{"formula": "β-Si3N4(0001) with 6.0 NH2/nm² and 6.0 NH/nm²", "case": "band of the bend of NH bonded to two Si (the highest in wavenumber of 3 such; one mode per cell) at the reacting site after the step N-H* + HfBr4 → N-HfBr3* + HBr, 1.5 nm² supercell", "xc": "rev-vdW-DF2", "remark": "such values missed their lab check in r2SCAN+rVV10; the product may have lower forms", "ω_harm [cm^-1]": 1250}
{"formula": "diamond(111), with one H on each top C atom", "case": "band of the C-H stretch of CH3 bonded to N (3 modes per cell) at the reacting site after the step C-H* + Hf(NMe2)4 → C-Hf(NMe2)3* + HNMe2, 0.9 nm² cell", "xc": "rev-vdW-DF2", "remark": "the product may have lower forms", "intensity-weighted band center in the harmonic approximation [cm^-1]": 3039}
{"formula": "Ru(0001), with a quarter layer of O in hcp hollows (2×2)", "case": "band of the antisymmetric deformation of CH3 bonded to In (mixed with the antisymmetric deformation of CH3 bonded to Ru; 4 modes per cell) at the reacting site after the step InMe3 → InMe2* + Me*, 1.0 nm² supercell", "xc": "rev-vdW-DF2", "remark": "such values missed their lab check in r2SCAN+rVV10; the product may have lower forms", "intensity-weighted band center in the harmonic approximation [cm^-1]": 1392}
{"formula": "α-cristobalite SiO2(101) slab bearing 4.9 single silanols (≡Si-OH) per square nanometer of surface", "case": "band of the antisymmetric C-H stretch of CH2 bonded to C and Mo (mixed with the antisymmetric C-H stretch of CH3 bonded to C; one mode per cell) at the reacting site after the step O-MoCl4* + AlEt3 → O-MoEtCl3* + AlEt2Cl (earlier: MoCl5 binds at O-H and loses Cl as HCl), 1.6 nm² supercell", "xc": "rev-vdW-DF2", "remark": "such values missed their lab check in r2SCAN+rVV10; the product may have lower forms", "ω_harm [cm^-1]": 3036}
{"formula": "zinc-blende ZnS(110), with one H2S for each top Zn, a third of them split into SH and H", "case": "band of the S-H stretch of hydrogen-bonded SH2 bonded to Zn (the lower in wavenumber of 2 such; one mode per cell) at the reacting site before the step S-H* + MoO2Cl2 → S-MoO2Cl* + HCl, 1.2 nm² cell", "xc": "r2SCAN+rVV10", "ω_harm [cm^-1]": 2177, "harmonic vibrational frequency upon H-to-D isotopic substitution [cm^-1]": 1565}
{"formula": "hydroxylated α-Al2O3(0001) (15.3 bridging OH/nm²)", "case": "band of the rock of CH2 bonded to C and Si (mixed with the Si-C stretch of CH2 bonded to C and Si; the lower in wavenumber of 2 such; one mode per cell) at the reacting site after the step O-H* + Si(nPr)Cl3 → O-Si(nPr)Cl2* + HCl, 1.4 nm² supercell", "xc": "PBEsol", "remark": "such values missed their lab check in r2SCAN+rVV10; the product may have lower forms", "ω_harm [cm^-1]": 718}
{"formula": "2H-tungsten diselenide", "case": "(P_{Se} + Nb_{W}) complex, 2H polytype, at the measured lattice, charge 0, Cs symmetry, local vibrational mode: the 3rd highest of 3, mainly a stretch of W-P", "xc": "r²SCAN", "harmonic vibrational wavenumber [cm^-1]": 360}
{"formula": "Si(100)-(2×1), with one H on each dimer atom", "case": "band of the bend of SiH bonded to three Si (6 modes per cell) at the reacting site before the step Si-H* + CoCp2 → Si-C5H5* + CoH(C5H5), 1.2 nm² cell", "xc": "r2SCAN+rVV10", "intensity-weighted band center in the harmonic approximation [cm^-1]": 617, "harmonic vibrational frequency upon H-to-D isotopic substitution [cm^-1]": 456}
{"formula": "HfO2(-111) (monoclinic, hydroxylated, terminal OH 2.3/nm², bridging OH 2.3/nm²)", "case": "band of the Hf-O stretch of OH bonded to Ga and Hf (mixed with the Ga-O stretch of OH bonded to Ga and Hf; one mode per cell) at the reacting site after the step O-H* + GaEt3 → O-GaEt2* + C2H6, 1.3 nm² supercell", "xc": "rev-vdW-DF2", "remark": "such values missed their lab check in r2SCAN+rVV10; the product may have lower forms; less sure, as it couples to atoms that were held", "ω_harm [cm^-1]": 368}
{"formula": "diamond-cubic Ge", "sg": "Fd-3m", "case": "C on Ge's site next to N on Ge's site, at the measured lattice, charge -3, C1 symmetry, local vibrational mode: the 2nd highest of 5, an asymmetric Ge-C-Ge stretch", "xc": "PBEsol", "harmonic wavenumber for a supercell of 64 lattice sites with single-k-point sampling [cm^-1]": 575}
{"formula": "InGaZnO4 (amorphous, surface OH: 6.9 nm⁻²)", "case": "band of the bend of OH bonded to two Zn (the lower in wavenumber of 2 such; one mode per cell) at the reacting site before the step O-SiH3* + H2O → O-SiH2(OH)* + H2 (earlier: SiH3(NiPr2) binds at O-H and loses NiPr2 as HNiPr2), 1.2 nm² supercell", "xc": "PBEsol", "remark": "such values missed their lab check in r2SCAN+rVV10; one small patch, and a learned potential made the glass", "ω_harm [cm^-1]": 711}
{"formula": "monoclinic gallium(III) oxide", "case": "Li_{i}, charge +1, Cs symmetry, local vibrational mode: the only one, mainly a stretch of O-Li", "xc": "RPBE at r2SCAN's lattice", "remark": "its lab check passed, but had no case like this", "harmonic vibrational wavenumber [cm^-1]": 880}